{"formula": "one He atom on free-standing monolayer h-BN with a six-atom hole (one ring) whose 6 rim atoms each carry one H", "xc": "RPBE-D3(0) on r²SCAN+rVV10 geometries", "remark": "r2SCAN+rVV10 missed its lab check on the few such cases measured", "adsorption energy at the physisorption minimum (negative for binding) [eV]": -0.032}
{"formula": "GaN", "case": "V_Ga-O_N, charge +1, spin 3/2, about Cs symmetry, nucleus: N with 4 Ga at 1.94 to 1.96 Å, 2.98 Å from the atom with the most spin, mean of 2 alike", "xc": "DD-PBE0 on HSE06 geometries", "remark": "a state with opposed spins is lower; the ground state is unsure", "¹⁴N isotropic hyperfine coupling constant [MHz]": 1.56, "nitrogen-14 anisotropic hyperfine parameter (A∥ − a)/2 [MHz]": 0.88, "¹⁴N nuclear quadrupole coupling constant [MHz]": 0.15, "atomic spin population (Voronoi partitioning) [electrons]": 0.047}
{"formula": "(110) face of silicon in which every outermost atom carries one hydrogen atom", "case": "reaction Si-H* + BCl3 → Si-Cl* + BHCl2, 1.25 nm² slab cell, gas phase at 10 Pa", "xc": "transition-state theory on HSE06-D3(BJ)//r²SCAN+rVV10", "remark": "r2SCAN+rVV10 missed its lab check on sticking probabilities", "activation energy for reaction out of the adsorbed state from the Arrhenius equation at 250 °C [eV]": 0.98, "log10(k/s⁻¹) from the adsorbed state at 250 °C": 2.0, "log10 of the rate constant of the reverse reaction in s⁻¹ at 250 °C": 0.3, "log10 of the probability of reaction per gas-surface collision at 250 °C": -10.9}
{"formula": "anatase TiO₂ (110) (bulk I41/amd, free-standing slab, 12 cation layers)", "case": "clean surface", "xc": "r²SCAN+rVV10", "remark": "not checked against measurements", "surface stress fxx (x along the 5.34 Å cell edge, tensile > 0) [N/m]": -1.30, "surface stress f⊥ (perpendicular to the 5.34 Å cell edge, positive for tension) [N/m]": 0.70, "magnitude of the shear component of the surface stress along the 5.34 Å axis [N/m]": 0.98}
{"formula": "dissociation of adsorbed MoCl₅ into adsorbed MoCl₄ and Cl on O-precovered Mo(110) (6.2 O atoms per nm²)", "case": "slab cell with a surface area of 1.12 nm²", "xc": "rev-vdW-DF2", "remark": "the saddle has no imaginary mode on a rigid slab; the layer rearranges into a higher form than its reference, and a lower one may exist", "Mo-Cl bond length in the transition state (breaking bond) [Å]": 3.23, "Q_ads^TS (Bader, net) [e]": -1.54, "change in forward activation energy on including zero-point energy [eV]": -0.01}
{"formula": "perovskite-type SrTiO₃", "case": "(110) film at +2% biaxial strain, space group Cc, pseudocubic axes a ≤ b", "xc": "DFT (LDA)", "remark": "the same calculation in r2SCAN+rVV10 missed its lab check; the cell is polar, so this may be a frozen ferroelectric's response; its symmetry isn't settled; r2SCAN+rVV10 missed a lab check of how strain shifts anatase's soft mode; omits the quantum motion that keeps real SrTiO3 non-polar", "ω_soft (E ∥ a) [cm-1]": 87, "soft phonon frequency for polarization along b [cm-1]": 87, "ω_soft (E ∥ c) [cm-1]": 87, "fractional soft-mode contribution to ε_ion along a": 0.42, "soft-mode fraction of the ionic dielectric constant along b": 0.42, "fraction of the c-axis ionic permittivity due to the soft mode": 0.32}
{"formula": "gas-phase reaction PCl2(hmds) → PCl2 + hmds", "case": "hmds: bis(trimethylsilyl)amido", "xc": "a collision-limit estimate on r²SCAN-D4//PBE0-D3(BJ)", "remark": "not checked against measurements", "log₁₀ of the upper-bound high-pressure-limit rate coefficient in s⁻¹ at 200 °C": -14.8, "log₁₀ of the upper-bound high-pressure-limit rate coefficient in s⁻¹ at 300 °C": -8.6, "log₁₀ of the upper-bound high-pressure-limit rate coefficient in s⁻¹ at 400 °C": -4.2}
{"formula": "isolated neutral Ni–Zr atom pair", "case": "head-on impact, CM-frame energies, lowest electronic state obtained", "xc": "scalar-relativistic MP2", "remark": "not checked against measurements; far from CCSD(T), as second order isn't enough", "distance of closest approach at 1 eV [Å]": 1.523, "distance of closest approach at 3 eV [Å]": 1.481, "distance of closest approach at 10 eV [Å]": 1.376, "distance of closest approach at 30 eV [Å]": 1.221}
{"formula": "GaAs", "case": "point defect C_Ga, defects of charge -1 at 1×10²⁰ cm⁻³, 300 K, single-mode relaxation time approximation, no scattering by free electrons or holes", "xc": "HSE06 (partly with r²SCAN force constants) + T-matrix and Boltzmann transport", "remark": "the same calculation in r2SCAN missed its lab check on dopants that give free carriers; the defect's scattering is probably a little low; from a small supercell, whose images affect the defect strongly; the force constants are rough", "frequency up to which the spectral thermal conductivity integrates to 50% of κ_lat [THz]": 1.4, "phonon mean-free-path threshold below which 50% of heat conduction occurs [nm]": 140}
{"formula": "theta-Al₂Cu", "sg": "I4/mcm", "case": "J ∥ [100] on (001), single crystal, Fuchs-Sondheimer-type diffuse surfaces with p = 0", "xc": "r²SCAN + a Boltzmann size-effect model", "remark": "not checked against measurements; its bulk resistivity comes from a calculation that missed its lab check", "square-wire resistivity at 295 K and 5 nm linewidth [micro-ohm cm]": 25.8, "square-wire resistivity at 295 K and 10 nm linewidth [micro-ohm cm]": 15.5, "square-wire resistivity at 295 K and 20 nm linewidth [micro-ohm cm]": 10.3}
{"formula": "180° DW on (213̄0) in wurtzite-type LiI", "case": "IDB*, kink density 1 per 2.5 cells, wall displacement via kink migration", "xc": "r²SCAN+rVV10", "remark": "not checked against measurements; small changes of the gap are unreliable", "calculated energy band gap (of a single domain, on the supercell's k-mesh) [eV]": 5.04, "calculated energy band gap (with the walls, on the supercell's k-mesh) [eV]": 5.00, "VBM energy measured from the VBM of a single domain [eV]": 0.04, "ΔE_CBM (vs. single domain) [eV]": 0.01}
{"formula": "gas-phase dissociative electron attachment e⁻ + ZrCl3(OMe) → ZrCl3 + OCH3⁻", "xc": "B2GP-PLYP-D3(BJ)//ωB97X-D3(BJ)", "remark": "not checked against measurements", "minimum energy thermochemically required for the reaction at 0 K [eV]": 3.61}
{"formula": "pristine W(110)", "case": "reaction Hf(NMe2)4 → C8H23HfN4* + H* (by C-H scission; Hf(NMe2)4 = tetrakis(dimethylamido)hafnium) at a full inhibitor layer of butyl(dimethylamino)dimethylsilane (bound by SiMe2(nBu)(NMe2) → SiC8H20N* + ½ H2; 2.0 per nm²), less one molecule per cell,, in-plane cell area 1.48 nm²", "xc": "r²SCAN+rVV10", "remark": "not checked against measurements", "ETS relative to the separated reactants [eV]": -0.17, "activation barrier relative to the adsorbed state [eV]": 0.70, "change in transition-state energy due to the inhibitor (inhibited − uninhibited, most favorable site on each) [eV]": 3.45}
{"formula": "low-density a-InGaZnO₄ (ρ = 5.24 g/cm³)", "case": "O atom (bonded to 1 In and 2 Ga; to 1 In, 2 Ga and 1 Zn without the defect; 2.40 Å from the defect) at an O vacancy holding two H (charge +2; as one H on metal and a hydroxyl; the missing O was bonded to 2 In and 2 Zn; nearest metals In at 2.0 Å, In at 2.2 Å, Zn at 2.2 Å, Zn at 2.3 Å and Ga at 3.4 Å)", "xc": "DFT-r2SCAN", "remark": "such values missed their lab check; a learned potential made the glass; the sign means little, as η is near 1", "C_Q(¹⁷O) [MHz]": -4.47, "electric field gradient asymmetry parameter": 0.96}
{"formula": "Ta_Al at the Σ5 (310)[001] STGB of CsCl-type RuAl", "case": "solute concentration at the boundary of 1 atom/0.84 nm²", "xc": "DFT-PBEsol", "remark": "not checked against measurements", "segregation energy at the most stable site, relative to a substitutional site in bulk RuAl (negative = favorable segregation) [eV]": 0.29}
{"formula": "clean wurtzite ZnO(101̄0) surface", "case": "reaction HfCl4 → HfCl3* + Cl* (dissociative adsorption), in-plane supercell area 1.34 nm²", "xc": "HSE06-D3(BJ)//r²SCAN+rVV10", "remark": "not checked against measurements", "binding energy before reaction (negative if bound) [eV]": -4.24, "reaction energy from separated reactants to product [eV]": -3.96}
{"formula": "Pt3Ga7", "sg": "Im-3m", "xc": "DFT-r2SCAN", "cell parameter a [Å]": 8.796, "expt.": "a = 8.799 Å (Ir3Sn7 type (D8f))"}
{"formula": "reaction Ru(cod)* + O* → Ru(cyclo[CCH2CH2CHCHCH2CH2CH])* + OH* on Ru(0001)", "case": "cod: 1,5-cyclooctadiene", "xc": "optB88-vdW//rev-vdW-DF2", "remark": "the same calculation in rev-vdW-DF2 missed its lab check", "barrier height from the separately adsorbed reactants [eV]": 1.24}
{"formula": "amorphous Si3N4 with 4.3 NH2 and 4.3 NH per nm²", "case": "reaction Mo(CO)6 → Mo(CO)5* + CO at a full inhibitor layer of 1,2,4-triazole (bound by triazole + NH2* → C2H2N3* + NH3; 3.4 per nm²), 1.16 nm² cell", "xc": "r²SCAN+rVV10", "remark": "one patch of a glass that a learned potential made; the slab has a lower form", "net Bader charge of the reacting N atom at the TS [e]": -1.95, "net Bader charge of the reacting Mo atom at the TS [e]": 1.39, "net Bader charge of the reacting C atom at the TS [e]": 1.17}
{"formula": "the aqueous cleavage of the Si-O bond of Si(OH)3-OSiF3 (a cluster model of SiO2) by HF", "case": "3 further explicit waters, etchant at 1 mol/L, associative path", "xc": "r²SCAN-D4/SMD//B3LYP-D4", "remark": "this method missed its lab check", "largest free energy barrier at 25 °C measured from the reactants or any preceding minimum [kJ/mol]": 35.6, "common logarithm of the transition-state theory (TST) rate per bond per second in 1 molar etchant at 25 °C": 6.6}
{"formula": "amorphous 1:3:2 indium-gallium-zinc oxide", "case": "Ga atom (bonded to 5 O; 3.91 Å from the defect) at an O vacancy holding two H (charge 0; as two H on metals; the missing O was bonded to 2 Ga and 1 Zn; nearest metals Ga at 1.7 Å, Zn at 2.0 Å, Ga at 2.0 Å, Ga at 3.1 Å and In at 3.4 Å)", "xc": "DFT-r2SCAN", "remark": "such values missed their lab check; a learned potential made the glass", "⁷¹Ga quadrupole coupling constant (C_Q) [MHz]": 9.0, "electric field gradient asymmetry parameter": 0.88}
{"formula": "polar orthorhombic (Pca21) HfO₂ with Si on 6.25% of the cation sites", "case": "film orientation (001), biaxial strain -2%, one Hf₃₀Si₂O₆₄ SQS, switching path: uniform, via tetragonal", "xc": "r²SCAN+rVV10", "remark": "this method missed its lab check; the tetragonal structure is distorted; real films switch at far lower fields", "intrinsic coercive field from the maximum slope of the switching path, forward [MV/cm]": 17.9, "backward-switching intrinsic Ec, from the steepest gradient of the energy–polarization path [MV/cm]": 17.3}
{"formula": "a-SiO₂ with an OH site density of 4.1 sites/nm²", "case": "RuO4 adsorbed on a full inhibitor layer of butylphosphonic acid (bound by BuPO3H2 + OH* → PC4H10O3* + H2O; 3.4 per nm²), less one molecule per cell,, in-plane cell area 1.45 nm²", "xc": "r²SCAN+rVV10", "remark": "not checked against measurements; one patch of a glass that a learned potential made; the slab has a lower form", "molecular adsorption energy (negative if bound) [eV]": -0.65}
{"formula": "HfZrO4", "sg": "Pc", "case": "interstitial H next to interstitial H, polar orthorhombic phase, Hf and Zr in alternate (001) planes, charge -1, spin 1/2, about C1 symmetry, nucleus: Zr with 1 H at 2.10 Å and 7 O at 2.10 to 2.37 Å, with the most spin", "xc": "PBEsol on HSE06 geometries", "remark": "not checked against measurements; this charge is never the stable one", "quadrupole interaction constant eQV_zz/h for zirconium-91 [MHz]": 29.5}
{"formula": "gaseous Ru(EtCp)(CO)2", "case": "name: dicarbonyl(ethylcyclopentadienyl)ruthenium", "xc": "ωB97M-V without VV10//ωB97X-D3(BJ)", "remark": "not checked against measurements", "mean static electronic polarisability [Å^3]": 21.0}
{"formula": "reaction Al(N(CH3)2)2(CH3O)* → Al(N(CH3)2)(CH3O)* + N(CH3)2* on Al-terminated Al3Ta(110)", "xc": "optB88-vdW//rev-vdW-DF2", "remark": "the same calculation in rev-vdW-DF2 missed its lab check", "transition-state energy relative to the adsorbed reactant [eV]": 0.94, "transition-state energy referenced to the vapour-phase reactant [eV]": -2.50}
{"formula": "zincblende BAs", "case": "point defect Sb_B, 1 × 10²⁰ cm⁻³ defects in the +1 charge state, 1 unpaired electron each, at 300 K in the relaxation time approximation, excluding scattering by free carriers", "xc": "HSE06 (partly with r²SCAN force constants) + T-matrix and Boltzmann transport", "remark": "the same calculation in r2SCAN missed its lab check on dopants that give free carriers; leaves out scattering by the defect's spin or reorientation; from a small supercell, whose images affect the defect strongly", "frequency up to which the spectral thermal conductivity integrates to 50% of κ_lat [THz]": 4.4, "phonon mean-free-path threshold below which 50% of heat conduction occurs [nm]": 140}
{"formula": "(001)-oriented SrTiO₃/BaTiO₃ perovskite superlattice", "case": "2 and 2 cation planes in turn, stress-free, space group Cm, pseudocubic axes a ≤ b", "xc": "r²SCAN+rVV10", "remark": "not checked against measurements; the cell is polar, so this may be a frozen ferroelectric's response; omits the quantum motion that keeps real SrTiO3 non-polar", "ionic polarisation using formal charges [μC cm⁻²]": 18.7}
{"formula": "the gas-phase reaction CoCp(CO)2 + SiH(NH2)3 → CoH(CO)2 + Si(NH2)3(cyclo[CHCHCHCHCH])", "case": "second reactant: a molecular model of a hydride on nitride; surface modeled: silicon nitride", "xc": "PW6B95-D3(BJ)//ωB97X-D3(BJ)", "remark": "not checked against measurements; the saddle lies below the separated products; another of the model's groups binds in the highest saddle, which may lie too low; part of the path wasn't followed, so the barrier may be higher", "enthalpy of activation at 298 K (singlet pathway, from separated reactants) [kJ/mol]": 171.9}
{"formula": "zero-bias MIM junction of FE Hf₀.₅Zr₀.₅O₂(001) (Pca2_1) with Mo(110) on both sides", "case": "thickness 8 cation layers, ordered alloy, bcc-Mo strained to the film's in-plane lattice, single domain, abrupt interfaces, cubic fluorite as the polarization reference, top interface enriched by 1/2 H per outermost cation, polarization pointing down", "xc": "RPBE on r²SCAN+rVV10 geometries", "remark": "not checked against measurements", "out-of-plane internal field E_int in the film (positive if parallel to the polarization) [MV/cm]": -0.8}
{"formula": "wurtzite Zn0.67Mg0.33O with Y on 4.17% of the cation sites and compensating vacancies on 2.08% of the cation sites", "case": "stress-free, one quasi-random Zn29Mg16Y2O48 cell", "xc": "r²SCAN+rVV10", "remark": "not checked against measurements", "low-frequency dielectric constant for E ⊥ c, clamped cell": 7.35, "static dielectric tensor component ε33 at fixed strain": 9.41}
{"formula": "single Sb atom on free-standing ML 1H-WS₂ with an in-plane S divacancy, both vacancies in the top face at adjacent sites", "case": "landing site when arriving from above, periodic 79-atom sheet", "xc": "r²SCAN+rVV10", "HOMO energy relative to the vacuum level on the atom's side [eV]": -5.79, "energy of the lowest unoccupied state referenced to the atom-side vacuum level [eV]": -5.43}